Simulation summary

| formula | space group | system | theory | midgap formation energy [eV] |
|---|---|---|---|---|
| monoclinic BaGeSiS4 | #11 | aluminum incorporated on the silicon sublattice (Al(Si)), in the growth environment that most promotes this defect | r²SCAN+rVV10 with HSE06 band edges | 0.49 |
| monoclinic SnHg2Rb2Te4 | #12 | neodymium incorporated on the mercury sublattice (Nd(Hg)), in the growth environment that most promotes this defect | r²SCAN+rVV10 with HSE06 band edges | 0.74 |